Calculated properties

* O interstitial at a (113) twin boundary in C54-phase TiSi2, 1.4 solute atoms per nm², with a the shortest axis and c the longest: PBEsol (remark: not checked against measurements) energy of segregation from the same kind of site in bulk TiSi2 to the most stable site (negative if bound) -2.04 eV